DFT results

At the DFT (PBE) level, Mo2Se3Te [Cm] (remark: doubtful) shows an average electron effective mass of 0.51 m_e.

According to DFT (PBEsol), Cd3ZnS2Se2 [Pmm2] has an average electron effective mass of 0.09 m_e.

At the PBE+D3(BJ) level, a two-dimensional crystal of CaCdI4 [P2/m] (3 ML) shows an average electron effective mass of 0.47 m_e.

At the RPBE level, SnSiO4 [C2] shows an average electron effective mass of 0.57 m_e.

At the vdW-DF-cx level, Ge2SSe [P21/m] shows an average electron effective mass of 0.24 m_e.

According to DFT (PBEsol), HfZr2TiSO7 [C2] (remark: doubtful) has an average electron effective mass of 0.91 m_e.

At the r2SCAN meta-GGA level, GeTiO4 [P312] shows an average electron effective mass of 1.92 m_e.

At the DFT (PBEsol) level, a two-dimensional crystal of NbSe2Br2 [P-1] (1L nanosheet) shows an average electron effective mass of 0.93 m_e.

As measured, SiO2 (amorphous) has an electron mass of 0.5 m_e (film, tunnelling effective mass, thermally grown thin oxide, Fowler-Nordheim tunnelling). At the r2SCAN+rVV10 level, SiO2 [P6322] shows an average electron effective mass of 0.55 m_e.

At the rSCAN level, Mg3SeO6 [R-3] shows an average electron effective mass of 0.54 m_e.

At the DFT-LDA level, MoSeTe [P63mc] shows an average electron effective mass of 0.47 m_e.

At the DFT (PBE) level, Cs3K9Zn2Se8 [Cm] shows an average electron effective mass of 0.28 m_e.

At the PBE+D3(BJ) level, a two-dimensional crystal of InGaS2 [R3m] (1L nanosheet) shows an average electron effective mass of 0.22 m_e.

At the DFT (PBE) level, Na4SiGeS6 [Cm] shows an average electron effective mass of 1.48 m_e.

According to rev-vdW-DF2, hexagonal MoTe2 has an average electron effective mass of 0.55 m_e.

At the PBE+D3(BJ) level, a two-dimensional crystal of Al3GaSe4 shows an average electron effective mass of 0.48 m_e.

According to rev-vdW-DF2, Co2BrCl5 [Amm2] (remark: doubtful) has an average electron effective mass of 1.69 m_e.

According to DFT (PBEsol), Ga6P5N [P31m] has an average electron effective mass of 0.12 m_e.

At the PBE+D3(BJ) level, Cs4Sn3PbCl12 [Im-3m] shows an average electron effective mass of 0.18 m_e.

According to DFT (PBE), ZrSnS4 [Imma] has an average electron effective mass of 0.50 m_e.

At the DFT (PBE) level, In2SeS [Pmn21] shows an average electron effective mass of 0.33 m_e.

At the DFT (PBEsol) level, NaLi3Ta4O12 [R32] (remark: doubtful) shows an average electron effective mass of 0.60 m_e.

At the r2SCAN meta-GGA level, Al5GaN6 [P31m] shows an average electron effective mass of 0.30 m_e.

At the DFT (PBE) level, SrPbTi2O6 [I-42m] (remark: doubtful) shows an average electron effective mass of 0.66 m_e.

According to PBE+D3(BJ), a sheet of CuTeBr [Fddd] (1 layer) has an average electron effective mass of 1.61 m_e.

At the DFT-LDA level, 3R-MoSSe shows an average electron effective mass of 0.58 m_e.

According to mBJ, Mg3ZnS3O [Amm2] has an average electron effective mass of 0.38 m_e.

According to PBEsol+D3(BJ), Cd3ZnSe4 [Cm] has an average electron effective mass of 0.07 m_e.

According to DFT (PBE), Cu2Ag2SO [Cmm2] has an average electron effective mass of 0.61 m_e.

At the DFT (PBE) level, AlGa2As2Sb [P1] (remark: doubtful: the gap is so narrow that the bands may be inverted) shows an average electron effective mass of 0.03 m_e.

According to PBE+D3(BJ), La8O4Se7S [P1] (remark: doubtful) has an average electron effective mass of 1.45 m_e.

According to DFT-LDA, ScNbCo2Sb2 [R3m] has an average electron effective mass of 1.77 m_e.